Simulation summary

Compound; Symmetry; Theory; Maximum polar-mode LO frequency ωLO [1/cm]
Na2Ga2GeSe6; Fdd2; r2SCAN and r2SCAN+rVV10; 304
Ba2Se2Te; No. 139; r2SCAN and r2SCAN+rVV10; 190
2H-cuprous aluminate; No. 194; r²SCAN; 881
MoO12Y6; No. 148; r²SCAN; 695
Cu2LaO4; No. 15; r2SCAN and HSE06; 661
Ca2NbO6Sc; No. 14; r²SCAN; 751
europium(III) perchlorate; No. 176; PBEsol+U; 1275
CaGeSr; No. 62; r²SCAN; 209
KNaNbOF5; Pna21; r²SCAN; 959
palmierite-type barium orthophosphate; -; r²SCAN; 1113
NaCoPO4; P21/c; r2SCAN+U and HSE06; 1156